DFT results

HfSn₃Se₈ (Pm-3m) was studied in DFT (PBE), where its DOS within ~0.4 eV of EF equals 0.764 states/eV per atom. zirconium diphosphide (Pnma) (ε_[010] = +3%, uniaxial) was studied in DFT (PBE), where its DOS within ~0.4 eV of EF equals 0.178 states/eV per atom, its E_strained − E_unstrained equals 8.915 meV per atom and its axial stress under uniaxial loading (tensile positive) equals 5.510 GPa. Within DFT (PBEsol), ZrNb₄VN₆ (P3m1) (under an applied pressure of 4 GPa) is found to have a DOS within ~0.4 eV of EF of 0.521 states/eV per atom. Ru₂Co₂NiSi₁₀ (R3m) was studied in DFT (PBE), where its DOS within ~0.4 eV of EF equals 0.353 states/eV per atom. NbTiGe₂ (Pmmm) (constrained to the HfTiGe₂ lattice) was studied in r²SCAN+rVV10, where its DOS within ~0.4 eV of EF equals 0.571 states/eV per atom. Within DFT-LDA, SnZr₂WSe₈ (P3m1) (constrained to the SnZr₂WS₈ lattice) is found to have a DOS within ~0.4 eV of EF of 0.279 states/eV per atom. SnPt3Se8 (C2/m) (+2% biaxial strain in the (100) plane, other dimensions held) was studied in GFN1-xTB (tight binding), where its DOS within ~0.4 eV of EF equals 0.327 states/eV per atom. V2WMoS8 (P-6m2) (-2% biaxial strain in the (0001) plane) was studied in PBE+D3(BJ), where its DOS within ~0.4 eV of EF equals 0.331 states/eV per atom, its spin polarization near EF equals -12.01 %, its highest spin magnetic moment among all atomic sites equals 0.566 μ_B, its E_strained − E_unstrained equals 11.84 meV per atom and its mean biaxial stress (tension positive) equals -5.502 GPa.